First-principles data

crystal & symmetry & case & method & remark & result \\
\hline
Co$_{2}$PdPt & P4/mmm & +1% uniaxial strain along [001] & DFT-PBEsol & - & ⟨ε$_{⊥}$⟩ -0.309 % \\
S$_{3}$Se$_{3}$VW$_{2}$ & Cm & - & rev-vdW-DF2 & - & density of states within about 0.2 eV of the Fermi energy 0.412 states/eV per atom \\
SnSb3 & R-3m & +2% uniaxial strain along [11-20] & HSEsol & - & density of states within about 0.2 eV of the Fermi energy 0.265 states/eV per atom \\
YCuO3 & R-3c & - & PBEsol+DMFT & - & maximum long-time d-shell magnetic moment in the paramagnetic phase 0.131 Bohr magnetons; highest instantaneous on-site magnetic moment of the d electrons 0.950 Bohr magnetons; QP mass enhancement 1.347 \\
Nb3Co8Zn & P3m1 & - & AM05 & - & magnetization M 0.28 μ_B/atom \\
NbNi$_{4}$ & R-3m & - & BEEF-vdW & - & V/N 12.7 Å³ per atom \\
V3WCo4Ge4 & Pm & - & DFT (LDA) & - & density of states within about 0.4 eV of the Fermi energy 0.890 states/eV per atom \\
La$_{3}$Li$_{2}$Sn$_{2}$ & Immm & +1.2% biaxial strain in the (001) plane & DFT-PBEsol & - & density of states within about 0.2 eV of the Fermi energy 1.022 states/eV per atom; energy relative to the unstrained structure 1.445 meV per atom; avg. in-plane stress (+ = tension) 0.753 GPa \\
BiNbO$_{6}$Pb$_{2}$ & R3 & - & rev-vdW-DF2 & - & heat of formation -1.86 eV/atom \\
SnC & P63mc & - & HSE06@PBE & - & theoretical band-gap energy 1.59 eV \\
nickel(II) orthosilicate & Fd-3m & - & PBEsol+DMFT & - & maximum long-time d-shell magnetic moment in the paramagnetic phase 1.876 Bohr magnetons; highest instantaneous on-site magnetic moment of the d electrons 1.909 Bohr magnetons \\
TaNbCo3Al3 & P4mm & - & DFT-r2SCAN & doubtful: the average over energy may be far from the value at the Fermi level itself, and can even change the other way & density of states within about 0.2 eV of the Fermi energy 0.833 states/eV per atom \\
C$_{2}$Mg$_{2}$NbZr$_{3}$ & P3m1 & - & DFT-PBEsol & - & density of states within about 0.2 eV of the Fermi energy 0.885 states/eV per atom \\
ordered In$_{0.25}$Ga$_{0.75}$Sb$_{0.75}$As$_{0.25}$ & R3m & - & DFT-r2SCAN & - & theoretical minimum direct band gap 0.203 eV \\
Cu$_{3}$In$_{2}$Sb & Amm2 & - & DFT-r2SCAN & - & density of states within about 0.2 eV of the Fermi energy 0.331 states/eV per atom \\
Mg$_{2}$N$_{4}$SnZr & P2/m & - & DFT-PBEsol & - & V/N 11.3 Å³ per atom \\
AlGaO$_{7}$Zn$_{4}$ & P6$_{3}$/mmc & +1.5% biaxial strain in the (0001) plane & DFT-r2SCAN & - & energy relative to the unstrained structure 4.590 meV per atom; avg. in-plane stress (+ = tension) 4.597 GPa \\
CaO$_{3}$Sb & R-3 & - & DFT-PBEsol & - & V/N 13.6 Å³ per atom \\
Co$_{7}$Mn & P4/mmm & - & PBEsol+DMFT & - & maximum long-time d-shell magnetic moment in the paramagnetic phase 2.463 Bohr magnetons; highest instantaneous on-site magnetic moment of the d electrons 2.979 Bohr magnetons \\
CoGe$_{2}$V & P4/nmm & -0.5% biaxial strain in the (001) plane & DFT-r2SCAN & - & V/N 13.4 Å³ per atom \\
BaRh3Ge2 & P6/mmm & - & AM05 & - & heat of formation -0.67 eV/atom \\
FeGaMnW & P4$_{2}$22 & - & DFT-PBEsol & - & V/N 12.3 Å³ per atom \\
As$_{5}$Ce & P2$_{1}$/m & - & DFT-HSE06 & - & magnetization M 0.17 μ_B/atom \\
Sr2Pt4AgSb3 & P-4m2 & -4.5% uniaxial strain along [001] & DFT-r2SCAN & doubtful & energy relative to the unstrained structure 9.645 meV per atom \\
HS$_{2}$Sb & C2/m & - & r2SCAN+D3(BJ) & - & V/N 20.9 Å³ per atom \\
BaCuTe2 & P4/nmm & - & PET-MAD-S 1.6 (machine-learned potential) & - & compression modulus 39 GPa \\
Cd$_{3}$S$_{2}$Se$_{4}$Zn$_{3}$ & Pm & - & PET-MAD-S 1.6 (machine-learned potential) & - & V/N 24.5 Å³ per atom \\
Al$_{2}$Ga$_{3}$InN$_{6}$ & C222 & - & DFT-PBEsol & - & conduction-band effective mass 0.19 mₑ \\
ordered Hf$_{0.5}$Ti$_{0.5}$S$_{1.5}$Se$_{0.5}$ & Cm & on the lattice of HfZrS3Se & r2SCAN+D3(BJ) & - & mean NN distance 2.505 angstrom; average Ti-site bond length (6 nearest neighbors) 2.500 angstrom \\
Co$_{2}$GeMg$_{2}$ & P4/mbm & - & TASK & - & density of states within about 0.2 eV of the Fermi energy 0.675 states/eV per atom; spin polarisation in the vicinity of the Fermi level 0.91 %; largest single-site spin moment (m$_{max}$) 0.027 Bohr magnetons \\
Li$_{2}$NaRh$_{3}$Te$_{6}$ & R-3 & - & DFT-PBEsol & doubtful: the gap is so narrow that the bands may be crossed or inverted & theoretical minimum direct band gap 0.381 eV \\
Al$_{2}$OTi$_{6}$ & P-3m1 & at 3 GPa & LAK & - & theoretical band-gap energy 0.00 eV \\